Al2BPAs2 (P3m1) by LDA → harmonic mean of the directional hole effective masses 0.241 m_e
LaRh2CoGa4 (R-3m) by PBEsol → lowest optical-branch frequency at the BZ center (negative for an imaginary mode) 86.28 cm^-1